| Crystal | Method | Log10 of the forward rate constant in s⁻¹ (200 °C) | Log10 of the forward rate constant in s⁻¹ (300 °C) | Log10 of the forward rate constant in s⁻¹ (400 °C) | Log10 of the backward rate constant in s⁻¹ (300 °C, per site at unit coverages) |
|---|---|---|---|---|---|
| the reaction CH2C(CH2)CO* → CH2CCH2* + CO* on Ru(10-11) | harmonic transition-state theory on RPBE//rev-vdW-DF2 | 11.4 | 11.9 | 12.3 | 2.8 |